Calculated properties

## TaW$_3$(010) surface [Cmmm], slab thickness = 4.5 Å
EAM (force field) results
surface energy per unit area: 2.39 J/m2